Calculated properties

According to r2SCAN, Pd8InTe2 (space group C2/m) (remark: metallic, and in good metals electrons carry most of the heat) has an electronic thermal conductivity by Wiedemann Franz at 300 K of 36 W/(m K), a bulk over shear modulus of 3.77, a longitudinal sound speed of 3.83 km/s, a transverse sound speed of 1.70 km/s, a mean sound speed of 1.91 km/s, a Debye temperature of 221 K and a minimum lattice thermal conductivity of 0.60 W/(m K).
According to r2SCAN, La4RuSn3 (space group Pmm2, orthorhombic) has a calculated band gap of 0.00 eV.
At the r2SCAN level, Li2GdYF8 (space group I-4, tetragonal) shows a net magnetic moment of 0.58 μB/atom.
At the r2SCAN level, Ag3VO4 (space group Pmn21) shows an electrons per atom (filled shells, Ag 4d) of 9.8, a band centre from the valence band top (filled shells, Ag 4d) of -2.38 eV, an electrons per atom (filled shells, V 3d) of 3.0, a band centre from the valence band top (filled shells, V 3d) of -4.16 eV, an electrons per atom (filled shells, O 2p) of 4.9 and a band centre from the valence band top (filled shells, O 2p) of -3.65 eV.